## Be migration along the O–Ge–O pathway (Ge substituted for Si⁴⁺) at the Si(110)/SiO2 interface (model B, around site 23, Si–O–Si angles of 139° and 128°)
PET-MAD (a learned potential) results
energy change in the hop: -0.714 eV
migration barrier: 0.545 eV

## Si0.5Ge0.5/amorphous Ti0.50(Si,Ge)0.50 interface (sample 7) with Sb in place of Si at site 1 of layer 3 (neighboring atoms: 3 Ge and 1 Si)
r2SCAN (VASP, relaxed) results
segregation energy from the bulk: -0.516 eV
shift of the electron barrier: -0.862 eV
volume added by the dopant: 8.99 Å³

## O/Ru(0001) (ε = -2%)
HSE06 (VASP) results
O adsorption energy at 1/4 ML: -2.77 eV
O adsorption energy from 1/4 to 1/2 ML: -2.09 eV
O adsorption energy from 1/2 to 1 ML: -1.54 eV
change in work function at 1/4 ML: 0.49 eV

## oxygen adsorbed on a single atomic layer of iron on copper (111) subjected to -3% strain
r2SCAN (our DFT code) results
O adsorption energy at 1/4 ML: -3.22 eV
O adsorption energy from 1/4 to 1/2 ML: -2.45 eV
O adsorption energy from 1/2 to 1 ML: -1.57 eV
change in work function at 1/4 ML: 0.21 eV